Task: estimate the r2SCAN+rVV10 result for polar orthorhombic (Pca21) Hf0.5Zr0.5O2 with Mg on 3.12% of the cation sites and compensating vacancies on 1.56% of the O sites (clamped to the polar phase's (001) plane at -1% biaxial strain, in its own lowest orientation, one quasi-random Zr16Hf15MgO63 cell).
Answer: mean Bader charge of Mg 1.77 e, mean Bader charge of Hf 2.73 e, mean Bader charge of Zr 2.69 e and mean Bader charge of O -1.36 e